With HISS, we obtain for CrCsS7Sb2 in C2, #5 a magnetization M of 0.3 μB/atom. With MACE-MPA-0 (machine-learned potential), we obtain for Co5NiRu4 in P-6m2, #187 a single-crystal elastic constant C44 of 95.80 GPa, a Poisson's ratio (Hill) of 0.271, a speed of sound (longitudinal, polycrystalline) of 6.053 km s⁻¹, a polycrystalline transverse sound velocity of 3.391 km s⁻¹ and a Debye temperature (elastic) of 486.6 K.